Simulation summary

r²SCAN, without spin-orbit coupling, over all directions gives CsNbN2 (Fd-3m) a conduction-band effective mass of 0.43 m0.
HSE06 with spin-orbit coupling where it matters, over all directions gives ScGaO3 (P63cm) a conduction-band effective mass of 0.44 m0.